Computed values

At the PBEsol level, magnesium iron chloride (MgFeCl<sub>6</sub>) (space group R-3, No. 148) (remark: doubtful) shows a cell volume per atom of 20.1 Å^3/atom.
According to rev-vdW-DF2, Mo2 Se5 Te3 V1 W1 (space group Pm, No. 6) (P = 4.5 GPa) has a cell volume per atom of 20.5 Å^3/atom.
According to HSE06, FeSi-type RuSi (space group P2<sub>1</sub>3, No. 198) has a cell volume per atom of 12.8 Å^3/atom.
At the HSE06 level, barium zinc oxide (Ba<sub>3</sub>ZnO<sub>4</sub>) (space group R-3c, No. 167) shows a cell volume per atom of 18.6 Å^3/atom.
According to r2SCAN, Ge2 Ir1 Li1 O6 (space group R3, No. 146) has a cell volume per atom of 9.6 Å^3/atom.
At the MACE-MPA-0 (machine-learned potential) level, Si1 Te4 Zn2 (space group I-42m, No. 121) shows a cell volume per atom of 31.2 Å^3/atom.
According to PBEsol, B1 In4 N1 P4 (space group R3m, No. 160) has a cell volume per atom of 20.4 Å^3/atom.
At the r2SCAN level, Ga2Al5P7 (space group R3m) (+1% uniaxial strain along [11-20]) shows a cell volume per atom of 20.5 Å^3/atom.